{"compound": "Mn(NH2)(CO)2 + CO dissociation channel of the isolated Mn(NH2)(CO)3 molecule", "method": "r²SCAN-D4//ωB97X-D3(BJ)", "remark": "not checked against measurements; a ground state's spin is unsure", "energy required to break the bond at T = 0 K [eV]": 1.88}
{"compound": "gas-phase dissociation YH(NEtMe)2 → Y(NEtMe)2 + H", "method": "ωB97M-V//ωB97X-D3(BJ)", "remark": "not checked against measurements", "energy required to break the bond at T = 0 K [eV]": 3.17}
{"compound": "the gas-phase dissociation SbH2(OSiMe3) → SbH2 + OSiMe3", "method": "ωB97M-V//ωB97X-D3(BJ)", "remark": "not checked against measurements", "energy required to break the bond at T = 0 K [eV]": 3.37}
{"compound": "gas-phase dissociation Ta(NtBu)Br → TaBr + NtBu", "method": "CCSD(T)//ωB97X-D3(BJ)", "remark": "not checked against measurements; includes a large, rough spin-orbit shift; a ground state's spin is unsure", "energy required to break the bond at T = 0 K [eV]": 6.12}
{"compound": "gas-phase dissociation Ti(vinyl)(NMe2)3 → Ti(NMe2)3 + C2H3", "method": "B2GP-PLYP-D3(BJ)//ωB97X-D3(BJ)", "remark": "not checked against measurements", "energy required to break the bond at T = 0 K [eV]": 3.39}
{"compound": "gas-phase dissociation AsH(NEtMe)2 → As(NEtMe)2 + H", "method": "PBE0-D3(BJ)//ωB97X-D3(BJ)", "remark": "not checked against measurements", "energy required to break the bond at T = 0 K [eV]": 2.76}
{"compound": "gas-phase dissociation NbPhF4 → NbF4 + Ph", "method": "r²SCAN-D4//ωB97X-D3(BJ)", "remark": "not checked against measurements", "energy required to break the bond at T = 0 K [eV]": 2.80}
{"compound": "gas-phase dissociation TaCl3(OiPr)2 → TaCl3(OiPr) + OiPr", "method": "ωB97M-V//ωB97X-D3(BJ)", "remark": "not checked against measurements", "energy required to break the bond at T = 0 K [eV]": 4.28}